Simulation summary

r²SCAN predicts that AlNiTm (P-62m, No. 189) (remark: metallic, and in good metals electrons carry most of the heat) has a bulk-to-shear modulus ratio of 2.82, a vl of 4.38 km/s, a transverse sound velocity of 2.15 km/s, an average elastic wave velocity vm of 2.41 km/s, a Debye temp. of 278 K and a glass limit of κ_lat of 0.72 W m⁻¹ K⁻¹. r²SCAN predicts that CuPd6Ta (P4/mmm, No. 123) (remark: metallic, and in good metals electrons carry most of the heat) has a bulk-to-shear modulus ratio of 2.82, a vl of 4.83 km/s, a transverse sound velocity of 2.37 km/s, an average elastic wave velocity vm of 2.66 km/s, a Debye temp. of 323 K and a glass limit of κ_lat of 0.89 W m⁻¹ K⁻¹. r²SCAN gives Mn4NbRh (F-43m, No. 216) (remark: metallic, and in good metals electrons carry most of the heat) a bulk-to-shear modulus ratio of 1.18, a vl of 5.05 km/s, a transverse sound velocity of 3.19 km/s, an average elastic wave velocity vm of 3.51 km/s, a Debye temp. of 433 K and a glass limit of κ_lat of 1.1 W m⁻¹ K⁻¹. r2SCAN+rVV10 gives Sc6Bi5Te (C2/m) (remark: metallic, and in good metals electrons carry most of the heat) a bulk-to-shear modulus ratio of 1.69, a vl of 3.98 km/s, a transverse sound velocity of 2.29 km/s, an average elastic wave velocity vm of 2.54 km/s, a Debye temp. of 254 K and a glass limit of κ_lat of 0.54 W m⁻¹ K⁻¹. r²SCAN predicts that Dy3Ru4Al12 (P63/mmc) (remark: metallic, and in good metals electrons carry most of the heat) has a bulk-to-shear modulus ratio of 1.63, a vl of 6.13 km/s, a transverse sound velocity of 3.57 km/s, an average elastic wave velocity vm of 3.96 km/s, a Debye temp. of 462 K and a glass limit of κ_lat of 1.1 W m⁻¹ K⁻¹. r²SCAN gives C5Y8 (C2/m, No. 12) (remark: metallic, and in good metals electrons carry most of the heat) a bulk-to-shear modulus ratio of 2.18, a vl of 5.17 km/s, a transverse sound velocity of 2.76 km/s, an average elastic wave velocity vm of 3.08 km/s, a Debye temp. of 333 K and a glass limit of κ_lat of 0.78 W m⁻¹ K⁻¹. r²SCAN predicts that La4NiSn8 (Pmm2) (remark: metallic, and in good metals electrons carry most of the heat) has a bulk-to-shear modulus ratio of 1.65, a vl of 3.85 km/s, a transverse sound velocity of 2.23 km/s, an average elastic wave velocity vm of 2.48 km/s, a Debye temp. of 243 K and a glass limit of κ_lat of 0.50 W m⁻¹ K⁻¹. r2SCAN+rVV10 predicts that C30H32N2 (P-1, No. 2) has a bulk-to-shear modulus ratio of 2.65, a vl of 3.67 km/s, a transverse sound velocity of 1.84 km/s, an average elastic wave velocity vm of 2.06 km/s, a Debye temp. of 297 K and a glass limit of κ_lat of 0.95 W m⁻¹ K⁻¹. r²SCAN predicts that Sr2GaO3Cl (P4/nmm) has a bulk-to-shear modulus ratio of 1.52, a vl of 5.18 km/s, a transverse sound velocity of 3.07 km/s, an average elastic wave velocity vm of 3.40 km/s, a Debye temp. of 404 K and a glass limit of κ_lat of 1.0 W m⁻¹ K⁻¹. r²SCAN predicts that pseudowollastonite (CaSiO3) (C2/c) has a bulk-to-shear modulus ratio of 1.74, a vl of 7.34 km/s, a transverse sound velocity of 4.19 km/s, an average elastic wave velocity vm of 4.65 km/s, a Debye temp. of 586 K and a glass limit of κ_lat of 1.6 W m⁻¹ K⁻¹. In the lab, CaSiO3 (wollastonite, P-1) shows a longitudinal speed of sound of 7.48 km/s, a transverse speed of sound of 4.26 km/s and a Debye temperature of 594 K (from elastic constants). r²SCAN gives calcium zinc oxysulfide (CaZnOS) (P6_3mc, No. 186) a bulk-to-shear modulus ratio of 2.07, a vl of 5.90 km/s, a transverse sound velocity of 3.20 km/s, an average elastic wave velocity vm of 3.57 km/s, a Debye temp. of 411 K and a glass limit of κ_lat of 1.0 W m⁻¹ K⁻¹. r2SCAN+rVV10 gives AgBaS3Tb (C2/m, No. 12) a bulk-to-shear modulus ratio of 2.06, a vl of 4.33 km/s, a transverse sound velocity of 2.35 km/s, an average elastic wave velocity vm of 2.62 km/s, a Debye temp. of 269 K and a glass limit of κ_lat of 0.60 W m⁻¹ K⁻¹. r2SCAN+U predicts that Ni3O7Zn (R-3, No. 148) has a bulk-to-shear modulus ratio of 2.47, a vl of 5.96 km/s, a transverse sound velocity of 3.05 km/s, an average elastic wave velocity vm of 3.42 km/s, a Debye temp. of 472 K and a glass limit of κ_lat of 1.4 W m⁻¹ K⁻¹. r²SCAN predicts that Pd2Pt6Rh (C2/m, No. 12) (remark: metallic, and in good metals electrons carry most of the heat) has a bulk-to-shear modulus ratio of 3.18, a vl of 4.31 km/s, a transverse sound velocity of 2.03 km/s, an average elastic wave velocity vm of 2.28 km/s, a Debye temp. of 275 K and a glass limit of κ_lat of 0.76 W m⁻¹ K⁻¹. r²SCAN predicts that Ca2H5Ir (I4mm, No. 107) has a bulk-to-shear modulus ratio of 1.39, a vl of 4.72 km/s, a transverse sound velocity of 2.86 km/s, an average elastic wave velocity vm of 3.16 km/s, a Debye temp. of 414 K and a glass limit of κ_lat of 1.1 W m⁻¹ K⁻¹. r²SCAN predicts that LaAuCd (P-62m) (remark: metallic, and in good metals electrons carry most of the heat) has a bulk-to-shear modulus ratio of 3.22, a vl of 3.25 km/s, a transverse sound velocity of 1.52 km/s, an average elastic wave velocity vm of 1.71 km/s, a Debye temp. of 174 K and a glass limit of κ_lat of 0.41 W m⁻¹ K⁻¹. r2SCAN+rVV10 predicts that C26H24MnN6O2S2 (P-1, No. 2) has a bulk-to-shear modulus ratio of 2.16, a vl of 3.90 km/s, a transverse sound velocity of 2.09 km/s, an average elastic wave velocity vm of 2.33 km/s, a Debye temp. of 325 K and a glass limit of κ_lat of 0.99 W m⁻¹ K⁻¹. r²SCAN gives Au2Y3Zn4 (C2/m, No. 12) (remark: metallic, and in good metals electrons carry most of the heat) a bulk-to-shear modulus ratio of 2.37, a vl of 3.95 km/s, a transverse sound velocity of 2.05 km/s, an average elastic wave velocity vm of 2.30 km/s, a Debye temp. of 250 K and a glass limit of κ_lat of 0.60 W m⁻¹ K⁻¹. r²SCAN gives BeGeLi2S4 (I-4, No. 82) a bulk-to-shear modulus ratio of 1.91, a vl of 5.88 km/s, a transverse sound velocity of 3.27 km/s, an average elastic wave velocity vm of 3.64 km/s, a Debye temp. of 410 K and a glass limit of κ_lat of 0.99 W m⁻¹ K⁻¹. r²SCAN gives Fe2Si2Y (I4/mmm, No. 139) (remark: metallic, and in good metals electrons carry most of the heat) a bulk-to-shear modulus ratio of 1.79, a vl of 6.45 km/s, a transverse sound velocity of 3.65 km/s, an average elastic wave velocity vm of 4.06 km/s, a Debye temp. of 484 K and a glass limit of κ_lat of 1.2 W m⁻¹ K⁻¹. r²SCAN predicts that Li2TaNbO6 (P4mm) has a bulk-to-shear modulus ratio of 1.97, a vl of 6.64 km/s, a transverse sound velocity of 3.65 km/s, an average elastic wave velocity vm of 4.07 km/s, a Debye temp. of 524 K and a glass limit of κ_lat of 1.4 W m⁻¹ K⁻¹. r²SCAN gives SbSn3Y2 (I4_1/amd, No. 141) (remark: metallic, and in good metals electrons carry most of the heat) a bulk-to-shear modulus ratio of 1.66, a vl of 4.05 km/s, a transverse sound velocity of 2.34 km/s, an average elastic wave velocity vm of 2.60 km/s, a Debye temp. of 259 K and a glass limit of κ_lat of 0.54 W m⁻¹ K⁻¹. r²SCAN predicts that FeSTe (Pmn2_1, No. 31) has a bulk-to-shear modulus ratio of 1.24, a vl of 5.91 km/s, a transverse sound velocity of 3.68 km/s, an average elastic wave velocity vm of 4.06 km/s, a Debye temp. of 467 K and a glass limit of κ_lat of 1.1 W m⁻¹ K⁻¹. r2SCAN+U predicts that MnO9Sr3Ti2 (P-3m1, No. 164) has a bulk-to-shear modulus ratio of 1.52, a vl of 8.15 km/s, a transverse sound velocity of 4.83 km/s, an average elastic wave velocity vm of 5.34 km/s, a Debye temp. of 703 K and a glass limit of κ_lat of 1.9 W m⁻¹ K⁻¹.